Formula	Case	Functional	Mean length of its Br-Mo bonds to the surface (before the kick) [Å]	Bader charge of the kicked Br (before the kick) [e]	Mean Bader charge of the Mo bonded to it (before the kick) [e]
clean Mo(110) + 1.2 Br/nm²	recoil ejection of Br from the surface, PKA: outermost Br with 3 Br–Mo bonds to the surface, direction: outward normal, cell: 0.84 nm², temperature: 0 K	DFT-r2SCAN	2.70	-0.53	0.08